Calculated properties

- oxygen on Mo(110), after 10 L of O2 at 300 K: the mean of r2SCAN and BEEF-vdW adsorption energy of the last O atoms -3.62 eV, mean O adsorption energy -3.93 eV
- O adlayer formed by exposing a monolayer of Ru on Pt(111) to 10 langmuir of O2 at 450 K: PET-MAD (a learned potential) adsorption energy of the last O atoms -2.65 eV, mean O adsorption energy -3.59 eV
- oxygen on a monolayer of Pt on Ir(111), after 30 L of O2 at 400 K: BEEF-vdW (VASP) adsorption energy of the last O atoms -0.546 eV, mean O adsorption energy -0.474 eV
- O_ads on Rh(111) (O2 dose 30 L, dosing temperature 300 K): r2SCAN (VASP) adsorption energy of the last O atoms -1.96 eV, mean O adsorption energy -2.03 eV
- oxygen on Ru(0001), after 7 L of O2 at 400 K: the mean of r2SCAN and BEEF-vdW adsorption energy of the last O atoms -2.26 eV, mean O adsorption energy -2.62 eV